Calculated properties

[HSE06 on r2SCAN+rVV10 geometries] freestanding ZrO2 membrane with (010) faces and 6 cation layers, derived from the monoclinic P21/c polymorph, 1×2 in-plane supercell, unpassivated (remark: this method missed its lab check; the k-mesh can miss a band edge): ionisation energy I from bulk E_v (mean of top and bottom faces) = 8.82 eV
[HSE06 on r2SCAN+rVV10 geometries] a free-standing (100) film of 6 cation layers cut from polar orthorhombic (Pca21) Hf0.5Zr0.5O2, polar axis c, Hf and Zr in alternate planes, with 2 × (O replaced by NH) on each face per 26 Å² cell (remark: not checked against measurements; sensitive to the arrangement of H; the k-mesh can miss a band edge): ionization energy I at the face with positive polarization charge = 5.79 eV, ionization potential (IP) of the negative polar face = 5.97 eV, electron affinity (EA) on the face with positive polarisation charge = 1.71 eV, electron affinity χ of the negatively poled surface = 1.89 eV, calculated band gap (counting any surface states) = 4.08 eV